With ωB97M-V//ωB97X-D3(BJ), we obtain for the gas-phase abstraction Rh(EtCp)(cod) + H → Rh(cyclo[CH2CH2CHCHCH2CHCHCH])(EtCp) + H2 (cod: 1,5-cyclooctadiene) (remark: this method missed its lab check on activation energies) a H(TS) − H(separated reactants) at 298 K on the doublet (S = 1/2) surface of 14.4 kJ/mol.

Calculations on a C atom (bonded to 2 H, C and Ga; one of 2 alike) of intact adsorbed GaEt3 on F/a-Al2O3 at 7.2 F atoms nm⁻² (areal coverage of 0.90 per square nanometer) with PBEsol ΔSCF on r2SCAN+rVV10 geometries (remark: not checked against measurements; one small patch, and a learned potential made the glass; the surface is metastable, as it has a lower form; a bond of the surface opens) yield a C 1s core-level shift vs. C bonded to 2 H, C and Ga in gas-phase GaEt3 of 0.35 eV.

With PBEsol on HSE06 geometries, we obtain for Al on Si's site next to Al on Si's site in Si2N2O [Cmc21] (charge +1, spin 3/2, about C1 symmetry, nucleus: Al with 1 O at 1.67 Å and 3 N at 1.79 to 1.89 Å, part of the defect, 1.88 Å from the atom with the most spin) (remark: not a gapped ground state in this method; the isotropic part lacks core polarization) a ²⁷Al isotropic hyperfine coupling constant of -11.3 MHz and a ²⁷Al dipolar hyperfine coupling b (A_∥ = a_iso + 2b) of 0.35 MHz.

Calculations on the gas-phase unimolecular decomposition of the Co(CF3)(CO)3 cation to the Co(CF3)(CO)2 cation and neutral CO with ωB97M-V//ωB97X-D3(BJ) (remark: not checked against measurements; far from the other functionals) yield an energy change on dissociation at 0 K of 1.13 eV.

With r2SCAN, we obtain for an O atom (bonded to 4 Zn; 3.76 Å from the defect) at interstitial H (charge -1; as a hydroxyl; nearest metals Zn at 2.2 Å, Zn at 2.2 Å, Zn at 2.6 Å, In at 2.7 Å and In at 2.9 Å) in amorphous ternary oxide containing indium and zinc in a mole ratio of 1 to 2 (remark: not checked against measurements; a learned potential made the glass; it may ionize in a larger cell; metals trap two of the electrons, and in HSE06 such forms are almost never as stable as charge +1; without the cell's charged background, about 0.2 eV higher per unit of positive charge; with the core hole its sign may differ) an initial-state O 1s core-level binding energy shift relative to the O average in the defect-free film of 0.41 eV and an initial-state O 1s core-level binding energy shift relative to the same atom in the defect-free structure of 0.08 eV.

Calculations on an O atom (bonded to 3 Hf at 2.03 to 2.29 Å; 3.3 Å from the defect's centre; 4.4 Å into the amorphous HfO2 from the electrode's outer plane) at interstitial O (1.8 Å into the amorphous HfO2 from the electrode's outer plane) in a stack of amorphous HfO2 between Ti3AlC(001) electrodes with LAK ΔSCF on r2SCAN geometries (remark: atoms' shifts narrowly missed their lab check; one small model of the interface; the stack's own moments are left out; the shift's zero is unsure by a few tenths of an eV) yield an O 1s core-level shift (CLS) referenced to the average binding energy 3 to 5.5 Å from the metal in amorphous HfO2 with the defect absent of 0.29 eV.

With HSE06 ΔSCF, we obtain for a Si atom (bonded to 4 Si at 2.34 to 2.36 Å; 3.9 Å from the defect's centre; 3.4 Å into the Si from the interface) at a Si vacancy (charge 0; 3.4 Å into the Si from the interface) in a stack of coherent Si0.5Ge0.5/Si(001) heterostructure with Si0.5Ge0.5 strained to the substrate (remark: atoms' shifts narrowly missed their lab check; one small model of the interface; the frozen core made Si's shifts 12% too large in test molecules; includes this model's interface dipole) a Si 2p XPS chemical shift relative to the average binding energy inside defect-free Si0.5Ge0.5 of -0.15 eV.

Calculations on the ligand transfer Cl* + Sn(acac)2 → acac* + SnCl(acac), which hands acac to a top Zn atom (originally bonded to 4 Cl) on ZnCl2(100) (δ polymorph) (in-plane supercell area: 1.82 nm2) with RPBE//r2SCAN+rVV10 (remark: not checked against measurements) yield an E_ads of the reactant prior to reaction (more negative = stronger binding) of 0.58 eV, an energy of the adsorbed products relative to the separated reactants, before desorption of 1.95 eV and an overall reaction energy for the lowest-energy surface structure found, separated reactants to separated products of 0.25 eV.

With r2SCAN molecular dynamics, we obtain for a recoiling Si atom in SiC (silicon carbide) [P6_3mc, No. 186] (4H polytype, single trajectory of a 61.6 eV PKA on one of the inequivalent sites, coordinated by 4 C, 192-atom supercell at 0 K, recoil direction about 3° from [0001] and 3° from the direction to a bonded neighbor, impact parameter 0.1 Å with the C atom 1.9 Å ahead) a PE at 414.27 fs, referenced to the perfect lattice of 17.00 eV and a PE at 621.47 fs, referenced to the perfect lattice of 13.34 eV.

With binary-encounter-Bethe (BEB) theory on Hartree-Fock orbitals with an ωB97M-V threshold, we obtain for gaseous PH(NEtMe)2 (name: bis(ethylmethylamino)phosphine) (remark: not checked against measurements) a total electron-impact ionization cross section Q_ion(8 eV) of 0.00269 Å², a total electron-impact ionization cross section Q_ion(10 eV) of 0.490 Å², a total electron-impact ionization cross section Q_ion(12 eV) of 1.37 Å², a total electron-impact ionization cross section Q_ion(15 eV) of 3.21 Å², a total electron-impact ionization cross section Q_ion(20 eV) of 8.23 Å² and a total electron-impact ionization cross section Q_ion(30 eV) of 16.0 Å².

With r2SCAN-D4/SMD//B3LYP-D4, we obtain for the aqueous oxidation of the Si-Si bond of SiF3-SiH2BH3⁻ (a cluster model of boron-doped silicon) by H2O2 (stepwise oxidative pathway, 1 M etchant, 3 added explicit waters) (remark: this method missed its lab check) a Gibbs free energy of association of the separated reactants into the reactant complex at 25 °C of 26.9 kJ/mol, a ΔG(INT) vs. separated reactants (adduct, 25 °C) of 47.9 kJ/mol, a second transition-state free energy at 25 °C for silicon–oxygen bond formation with hydrogen transfer and cleavage of the Si–Si and O–O bonds, referenced to infinitely separated reactants of 35.9 kJ/mol and a ΔG(separated reactants → product complex) at 25 °C of -494.6 kJ/mol.

Calculations on gaseous Zn(OtBu) (name: (tert-butoxo)zinc) with G0W0@ωB97X-D3(BJ)//ωB97X-D3(BJ) (remark: not checked against measurements) yield a binding energy of the occupied level numbered 19 from the HOMO, degenerate sets counted once of 29.4 eV.